First-principles data

## AlTa4Si in #97
r2SCAN meta-GGA results
energy of formation: -0.42 eV per atom

## ordered Mo0.5W0.5Pt2Si3 in #6
MS0 results
energy of formation: -0.49 eV per atom